First-principles data

Formula & Symmetry & Method & Net moment [μB per atom] \\
\hline
MoO$_5$P & P4/n, #85 & PBE & 0.14 \\